DFT results

Q: What does r2SCAN give for Rh₂Ni₃Fe (space group C2/m, No. 12)?
A: The states at the Fermi level per eV per atom of its element (Fe 3d) is 0.50, the states at the Fermi level per eV per atom of its element (Ni 3d) is 0.82 and the states at the Fermi level per eV per atom of its element (Rh 4d) is 0.75.

Q: What does r2SCAN give for Al₂Cu₅Si (space group I4/mmm, No. 139)?
A: The states at the Fermi level per eV per atom of its element (Cu 3d) is 0.097, the states at the Fermi level per eV per atom of its element (Al 3p) is 0.26 and the states at the Fermi level per eV per atom of its element (Si 3p) is 0.39.

Q: What does r2SCAN give for Mn₃CrNb₂ (space group R3̄m, No. 166)?
A: The states at the Fermi level per eV per atom of its element (Nb 4d) is 1.13, the states at the Fermi level per eV per atom of its element (Cr 3d) is 0.60 and the states at the Fermi level per eV per atom of its element (Mn 3d) is 0.55.

Q: What does r²SCAN+rVV10 give for IrPt₂Se₆ (space group C2/m, No. 12)?
A: The states at the Fermi level per eV per atom of its element (Pt 5d) is 0.097, the states at the Fermi level per eV per atom of its element (Ir 5d) is 0.61 and the states at the Fermi level per eV per atom of its element (Se 4p) is 0.32.

Q: What does r²SCAN+rVV10 give for Rb3Ce3GeS8 (space group R-3m)?
A: The states at the Fermi level per eV per atom of its element (Ce 5d) is 0.007, the states at the Fermi level per eV per atom of its element (Ce 4f) is 4.57, the states at the Fermi level per eV per atom of its element (Ge 4s) is 0.004, the states at the Fermi level per eV per atom of its element (Ge 4p) is 0.002 and the states at the Fermi level per eV per atom of its element (S 3p) is 0.005.

Task: estimate the r2SCAN result for VTiCAs (space group P3̄m1, No. 164).
Answer: states at the Fermi level per eV per atom of its element (Ti 3d) 0.44, states at the Fermi level per eV per atom of its element (V 3d) 0.43, states at the Fermi level per eV per atom of its element (C 2p) 0.036, states at the Fermi level per eV per atom of its element (As 4s) 0.010 and states at the Fermi level per eV per atom of its element (As 4p) 0.065

Task: estimate the r2SCAN result for Sc₈C₃OSe₄ (space group R3̄m, No. 166).
Answer: states at the Fermi level per eV per atom of its element (Sc 3d) 0.52, states at the Fermi level per eV per atom of its element (C 2p) 0.049, states at the Fermi level per eV per atom of its element (O 2p) 0.028 and states at the Fermi level per eV per atom of its element (Se 4p) 0.055

Q: What does r2SCAN give for Al₂Rh₄MnMg (space group P4/mmm, No. 123)?
A: The states at the Fermi level per eV per atom of its element (Mn 3d) is 0.39, the states at the Fermi level per eV per atom of its element (Rh 4d) is 0.55 and the states at the Fermi level per eV per atom of its element (Al 3p) is 0.16.